r2SCAN gives MgBe4S5 in P21 a net magnetic moment μ of 0.00 μB/atom.

r2SCAN gives La3CaSi2I4 in Pm a net magnetic moment μ of 0.00 μB/atom.

r2SCAN predicts that ThOBr2 in P21/m has a net magnetic moment μ of 0.00 μB/atom.

rev-vdW-DF2 gives rubidium(I) oxide in P42/mnm a net magnetic moment μ of 0.00 μB/atom.

r2SCAN gives Mg5SrLi2P2 in P4/nmm a net magnetic moment μ of 0.00 μB/atom.

r2SCAN predicts that SrCa2O6 in C2 has a net magnetic moment μ of 0.00 μB/atom.

r2SCAN+rVV10 predicts that Ba3GeBr2 in P-3m1 has a net magnetic moment μ of 0.00 μB/atom.

r2SCAN predicts that CsWO2(AsO4) in Fddd has a net magnetic moment μ of 0.00 μB/atom.

r2SCAN gives La5Sn3 in I4/mcm (remark: the magnetic order is undecided) a net magnetic moment μ of 0.41 μB/atom.

r2SCAN gives Tm4RhHg3 in Im-3m (remark: 4f moments left out) a net magnetic moment μ of 0.00 μB/atom.

PBEsol predicts that Al3ZnIr4 in Im-3m has a net magnetic moment μ of 0.00 μB/atom.

r2SCAN gives KHfF5 in Cmce a net magnetic moment μ of 0.00 μB/atom.